Computed values

tungsten(VI) oxytetrachloride [I4, #79] by r2SCAN+rVV10 and r2SCAN -> elastic stiffness C11 18.0 GPa, elastic stiffness C12 9.9 GPa, elastic stiffness C13 8.3 GPa, elastic stiffness C33 75.9 GPa, elastic stiffness C44 11.0 GPa, elastic stiffness C66 14.4 GPa